rutile (titanium dioxide), Ni incorporated on the Ti sublattice, charge -2, spin 1, about D2h symmetry, nucleus: Ti with 6 O at 1.87 to 2.01 Å, 2.9 Å from the atom with the most spin, mean of 2 alike / PBEsol on HSE06 geometries / spin density integrated over the atom's Voronoi cell 0.001 electrons
4H-silicon carbide, defect pair of Ti incorporated on the Si sublattice and As incorporated on the Si sublattice, 4H polytype, charge 0, spin 1/2, on the hexagonal site of Si and the quasi-cubic site of Si, about Cs symmetry, nucleus: Ti with 4 C at 2.01 to 2.13 Å, part of the defect and with the most spin / r²SCAN on HSE06 geometries / spin density integrated over the atom's Voronoi cell 0.726 electrons
ZB indium phosphide, Ga incorporated on the P sublattice, charge -1, spin 1/2, about C1 symmetry, nucleus: P with 4 In at 2.56 to 2.58 Å, 4.21 Å from the atom with the most spin / PBEsol on HSE06 geometries / spin density integrated over the atom's Voronoi cell 0.065 electrons
zinc-blende SiGe (F-43m), Ta on Si's site, an ordered alloy, charge -1, spin 1, about Td symmetry, nucleus: Si with 4 Ge at 2.39 to 2.40 Å, 7.87 Å from the atom with the most spin, mean of 12 alike / PBEsol on HSE06 geometries / spin density integrated over the atom's Voronoi cell 0.003 electrons
2H-aluminum nitride, defect pair of Zr incorporated on the Al sublattice and Si incorporated on the Al sublattice, charge +1, spin 1/2, about C1 symmetry, nucleus: Si with 4 N at 1.73 to 1.79 Å, part of the defect, 3.25 Å from the atom with the most spin / HSE / spin density integrated over the atom's Voronoi cell 0.013 electrons / local s-channel spin population (PAW-sphere projection) 0.004 electrons / PAW-sphere p spin population of the atom 0.005 electrons / N_d↑ − N_d↓ in the atom's PAW sphere 0.002 electrons
cubic gallium arsenide, defect pair of Te incorporated on the As sublattice and O incorporated on the As sublattice, charge +1, spin 1/2, about C1 symmetry, nucleus: Ga with 4 As at 2.45 Å, 4.05 Å from the atom with the most spin, the higher in isotropic coupling's size of 2 such / PBEsol on HSE06 geometries (remark: this charge is never the stable one) / spin density integrated over the atom's Voronoi cell 0.022 electrons
diamond cubic Si (Fd-3m), Au on Si's site next to In on Si's site, charge -1, spin 1/2, about Cs symmetry, nucleus: Au with 3 Si at 2.35 to 2.39 Å and 1 In at 2.74 Å, part of the defect, 2.38 Å from the atom with the most spin / HSE / spin density integrated over the atom's Voronoi cell 0.173 electrons / local s-channel spin population (PAW-sphere projection) -0.003 electrons / PAW-sphere p spin population of the atom 0.082 electrons / N_d↑ − N_d↓ in the atom's PAW sphere 0.040 electrons
periclase (magnesium oxide), Ni incorporated on the Mg sublattice, charge -1, spin 1/2, about D2h symmetry, nucleus: Ni with 6 O at 2.15 to 2.26 Å, part of the defect and with the most spin / PBEsol on HSE06 geometries (remark: not a gapped ground state in this method) / spin density integrated over the atom's Voronoi cell 0.920 electrons
baddeleyite-type hafnium oxide, Os incorporated on the Hf sublattice, charge +2, spin 1, about C1 symmetry, nucleus: Os with 7 O at 1.88 to 2.09 Å, part of the defect and with the most spin / r²SCAN on HSE06 geometries / spin density integrated over the atom's Voronoi cell 1.269 electrons
A-lanthanum oxide, defect pair of a missing La atom and Hf incorporated on the La sublattice, charge -1, spin 1/2, about C1 symmetry, nucleus: La with 7 O at 2.35 to 2.77 Å, 2.5 Å from the atom with the most spin / r²SCAN on HSE06 geometries (remark: this charge is never the stable one; not fully relaxed) / spin density integrated over the atom's Voronoi cell 0.012 electrons
c-indium oxide, defect pair of Zn incorporated on the In sublattice and Ti incorporated on the In sublattice, charge +1, spin 1/2, on the In site with 6 O at a mean 2.19 Å and the In site with 6 O at a mean 2.19 Å, about C1 symmetry, nucleus: Ti with 6 O at 1.88 to 2.16 Å, part of the defect, 5.7 Å from the atom with the most spin / PBEsol on HSE06 geometries (remark: a lower, rearranged state exists) / spin density integrated over the atom's Voronoi cell -0.002 electrons
α-germanium, defect pair of a vacancy and substitutional C, at the measured lattice, charge -1, spin 1/2, about Cs symmetry, nucleus: Ge with 4 Ge at 2.45 to 2.46 Å, 5.81 Å from the atom with the most spin / PBEsol on HSE06 geometries (remark: sensitive to the k-mesh) / spin density integrated over the atom's Voronoi cell 0.010 electrons
wurtzite gallium nitride (P63mc), defect pair of Cd incorporated on the Ga sublattice and Cd incorporated on the Ga sublattice, charge -1, spin 1/2, about Cs symmetry, nucleus: Cd with 4 N at 2.15 to 2.19 Å, part of the defect, 2.19 Å from the atom with the most spin, the lower in isotropic coupling's size of 2 such / DD-PBE0 on HSE06 geometries / spin density integrated over the atom's Voronoi cell 0.032 electrons
sapphire (alumina), Ru incorporated on the Al sublattice, charge +2, spin 3/2, about C3 symmetry, nucleus: Ru with 6 O at 1.89 to 1.96 Å, part of the defect and with the most spin / HSE / spin density integrated over the atom's Voronoi cell 2.099 electrons / local s-channel spin population (PAW-sphere projection) 0.008 electrons / PAW-sphere p spin population of the atom 0.009 electrons / N_d↑ − N_d↓ in the atom's PAW sphere 2.072 electrons / f-orbital spin population in the atom's PAW sphere 0.001 electrons
Si2N2O (Cmc21), Sc on Si's site, charge +1, spin 1, about C1 symmetry, nucleus: Si with 1 O at 1.61 Å and 3 N at 1.71 to 1.76 Å, 1.76 Å from the atom with the most spin / HSE / spin density integrated over the atom's Voronoi cell 0.000 electrons / local s-channel spin population (PAW-sphere projection) -0.003 electrons / PAW-sphere p spin population of the atom -0.008 electrons / N_d↑ − N_d↓ in the atom's PAW sphere 0.004 electrons
hafnium silicate (I41/amd), Fe incorporated on the Hf sublattice, charge -1, spin 5/2, about D2d symmetry, nucleus: Si with 4 O at 1.62 to 1.63 Å, 3.56 Å from the atom with the most spin, mean of 4 alike / PBEsol on HSE06 geometries / spin density integrated over the atom's Voronoi cell 0.007 electrons
cubic yttrium oxide, Co incorporated on the Y sublattice, charge +2, spin 3, on the Y site with 6 O at a mean 2.28 Å, about C1 symmetry, nucleus: Co with 4 O at 1.83 to 1.85 Å, part of the defect and with the most spin / r²SCAN on HSE06 geometries (remark: a lower, rearranged state exists) / spin density integrated over the atom's Voronoi cell 3.203 electrons
baddeleyite (zirconia), Os incorporated on the Zr sublattice, charge -1, spin 1/2, about C1 symmetry, nucleus: Os with 6 O at 2.01 to 2.21 Å, part of the defect and with the most spin / DD-PBE0 on HSE06 geometries / spin density integrated over the atom's Voronoi cell 0.814 electrons
alpha-quartz silica, defect pair of Sn incorporated on the Si sublattice and Ga incorporated on the Si sublattice, charge 0, spin 1/2, about C1 symmetry, nucleus: Si with 4 O at 1.60 to 1.62 Å, 4.68 Å from the atom with the most spin / DD-PBE0 on HSE06 geometries / spin density integrated over the atom's Voronoi cell 0.000 electrons
alpha-quartz GeO2 (P3121), Hf on Ge's site next to Si on Ge's site, charge +1, spin 1/2, about C1 symmetry, nucleus: Si with 4 O at 1.59 to 1.69 Å, part of the defect, 1.69 Å from the atom with the most spin / DD-PBE0 on HSE06 geometries (remark: HSE06, which gave the structure, may spread the hole too far) / spin density integrated over the atom's Voronoi cell -0.016 electrons
β-silicon nitride (P63/m), defect pair of Si on the N site and C incorporated on the N sublattice, charge -1, spin 1/2, on the N site with 3 Si at a mean 1.73 Å and the N site with 3 Si at a mean 1.73 Å, about C1 symmetry, nucleus: Si with 3 N at 1.73 to 1.76 Å and 1 Si at 2.11 Å, with the most spin / HSE (remark: this charge is never the stable one) / spin density integrated over the atom's Voronoi cell 0.201 electrons / local s-channel spin population (PAW-sphere projection) 0.011 electrons / PAW-sphere p spin population of the atom 0.031 electrons / N_d↑ − N_d↓ in the atom's PAW sphere 0.036 electrons
rutile SnO2 (P42/mnm), Mn on Sn's site, charge 0, spin 3/2, about D2h symmetry, nucleus: Sn with 6 O at 2.05 to 2.09 Å, 3.67 Å from the atom with the most spin, mean of 4 alike / HSE / spin density integrated over the atom's Voronoi cell 0.001 electrons / local s-channel spin population (PAW-sphere projection) 0.001 electrons / PAW-sphere p spin population of the atom 0.001 electrons
HZO (Pc), Au incorporated on the Hf sublattice, polar orthorhombic phase, Hf and Zr in alternate (001) planes, charge -2, spin 1/2, about C1 symmetry, nucleus: Hf with 7 O at 2.05 to 2.26 Å, 3.68 Å from the atom with the most spin / r²SCAN on HSE06 geometries / spin density integrated over the atom's Voronoi cell 0.003 electrons
wurtzite zinc oxide (P63mc), defect pair of a Li interstitial defect and Cu incorporated on the Zn sublattice, charge +1, spin 1/2, about C1 symmetry, nucleus: Cu with 4 O at 1.87 to 2.29 Å and 1 Li at 2.41 Å, part of the defect and with the most spin / PBEsol on HSE06 geometries / spin density integrated over the atom's Voronoi cell 0.539 electrons